Al on Mo's site in 2H-MoTe2 (P63/mmc) was studied in DD-RSH-CAM (remark: this charge state isn't settled), where its shortest Al–Te bond length, q = -2 equals 2.73 angstrom and its magnitude of the Al displacement from its lattice site for defect charge -2 equals 0.09 angstrom.